DFT results

| compound | space group | system | theory | calculated smallest direct gap [eV] | observed |
|---|---|---|---|---|---|
| ordered Ga₀.₅Al₀.₅Sb | R3m, #160 | (112̄0)-oriented surface, 4.3 Å slab | GGA-PBEsol | 1.330 | - |
| ordered AlP₀.₂As₀.₆Sb₀.₂ | Cm, #8 | (010)-oriented surface, 6.1 Å slab | HSE06@PBE | 1.026 | - |
| 3R-MoS2 | R3m | sheet, 3 layers | GGA-PBE | 1.664 | - |
| orthorhombic Bi2Se3 | Pnma | (001) surface, 17.1 Å film | HSE06@PBE | 1.674 | bulk Bi2Se3 (tetradymite, R-3m): band gap = 0.27 eV (298 K) |